Calculated properties

## orthorhombic BeSiN2 in Pna21
r²SCAN results
E_f: -1.4 eV/atom

## ScAu4Sn in F-43m
GAM results
E_f: -0.2 eV/atom

## Al4GeHfO10 in Amm2
PBEsol results
E_f: -2.9 eV/atom

## SrMg3Ge2 in Pn-3m
r²SCAN results
E_f: -0.2 eV/atom

## Zr2WNi in P4/mmm
LAK results
remark: doubtful: it includes the strain energy of another functional's geometry
E_f: 0.0 eV/atom

## Na2ZnSnS4 in I-42m
PET-OMat-S (machine-learned potential) results
E_f: -0.8 eV/atom

## CaSn2Sb in P4/mmm
MS-B86bl results
E_f: -0.4 eV/atom

## Fe9Zn2Cd in Cmmm
rev-vdW-DF2 results
remark: doubtful: it includes the strain energy of another functional's geometry
E_f: 0.1 eV/atom

## NbMnRu2 in P4/mmm
r²SCAN results
E_f: -0.3 eV/atom

## RbMoSeO6 in P312
HSE06 results
remark: doubtful: it includes the strain energy of another functional's geometry
E_f: -1.3 eV/atom

## Ca8CdPd3 in P422
r²SCAN+D3(BJ)-ATM results
E_f: -0.4 eV/atom

## MnGe4S2Se3 in R3m
HSE06 results
remark: not the ground state
E_f: -0.3 eV/atom

## MgZnZr2Bi2 in Imma
optB86b-vdW results
remark: doubtful: it includes the strain energy of another functional's geometry
E_f: -0.3 eV/atom

## Heusler NbCo2Sn
HSE06 results
E_f: -0.3 eV/atom

## Ag2Al in P-62m
optB88-vdW results
E_f: -0.1 eV/atom

## Ta4GeSi7 in Pmm2
LDA results
E_f: -0.4 eV/atom

## HgGa4As4Se in R3m
PET-OMAD-S+D3(BJ) (machine-learned potential) results
E_f: -0.2 eV/atom

## HfZr2Pt3Zn3 in Amm2
PET-OMat-S (machine-learned potential) results
E_f: -0.8 eV/atom

## Mg3Pd3In in R-3m
PBEsol results
E_f: -0.6 eV/atom

## Sc3GaO in Pmmm
SevenNet-l3i5 (machine-learned potential) results
E_f: -1.5 eV/atom

## BiTe2 in P-1
PET-OMat-S (machine-learned potential) results
remark: doubtful: it includes the strain energy of another functional's geometry
E_f: -0.1 eV/atom

## In2CF2 in P-3m1
PBEsol results
E_f: -0.8 eV/atom

## BaVF6 in R-3m
r²SCAN-L results
E_f: -3.5 eV/atom

## ScPtPdZn in I-4m2
WC results
remark: doubtful: it includes the strain energy of another functional's geometry
E_f: -0.9 eV/atom